Calculated properties

* monoclinic hafnium dioxide, tungsten interstitial, ground-state configuration in each charge state: DD-r2SCAN (remark: not checked against measurements) relaxation volume in charge state +1 with the Fermi level at the valence band maximum 17.9 Å3, relaxation volume (charge state +1, electron reservoir at the CBM) 19.1 Å3
* monoclinic gallia, beryllium incorporated on the gallium sublattice adjacent to zirconium incorporated on the gallium sublattice, ground-state configuration in each charge state: DFT-r2SCAN (remark: not checked against measurements) relaxation volume in charge state +1 with the Fermi level at the valence band maximum 1.3 Å3, relaxation volume (charge state +1, electron reservoir at the CBM) 8.6 Å3
* alpha-calcium fluoride, calcium monovacancy adjacent to the fluorine self-interstitial, ground-state configuration in each charge state: DFT-r2SCAN (remark: not checked against measurements) relaxation volume in charge state -1 with the Fermi level at the valence band maximum 13.9 Å3, relaxation volume (charge state -1, electron reservoir at the CBM) 3.1 Å3, linear strain dependence of the formation energy under in-plane biaxial tension on (001), defect charge -1, Fermi level pinned at the valence band edge -111 meV/%, lowest slope of formation energy vs. tensile strain among defect orientations, uniaxial stress along [110], charge -1, Fermi level at the valence band maximum -47 meV/%, strain coefficient of the formation energy (tension positive) for uniaxial loading along [110] with free lateral relaxation, most positive over orientations, charge -1, Fermi level at E_V -12 meV/%
* cubic gallium(III) arsenide, rhenium incorporated on the gallium sublattice, ground-state configuration in each charge state: DFT-r2SCAN defect relaxation volume for q = 0 -0.6 Å3, slope of the defect formation energy versus biaxial strain in the (001) plane (tensile positive) for charge state 0 3 meV/%, dE_f/dε (uniaxial stress ∥ [110], tensile ε > 0, q = 0) 2 meV/%